Relaxed structures from a DFT study of the gas-phase protolysis Ti(N(CH3)2)2Cl2 + CH3OH → Ti(N(CH3)2)2(CH3O)Cl + HCl

They can include metastable forms and fragments. Learned potentials proposed many of the starting structures.

A free molecule (5 C, 1 Cl, 15 H, 2 N, 1 O and 1 Ti atoms, singlet), relaxed in ωB97X-D3(BJ):
25
pbc="F F F"
Ti 0.209 0.676 0.517
C 1.517 -1.584 1.475
H 1.055 -2.561 1.712
H 1.348 -0.914 2.336
H 2.611 -1.728 1.39
N 0.962 -1.01 0.261
C 1.14 -1.831 -0.915
H 0.658 -2.819 -0.792
H 2.213 -2.006 -1.126
H 0.691 -1.341 -1.791
C 0.631 1.55 -2.11
H 0.481 0.962 -3.035
H 0.645 2.623 -2.378
H 1.626 1.298 -1.706
N -0.403 1.264 -1.13
C -1.748 1.586 -1.557
H -1.838 2.656 -1.819
H -2.46 1.367 -0.748
H -2.036 0.994 -2.446
C -1.845 -0.279 2.54
H -2.935 -0.209 2.387
H -1.618 0.033 3.574
H -1.54 -1.332 2.411
O -1.182 0.555 1.627
Cl 1.82 2.051 1.324
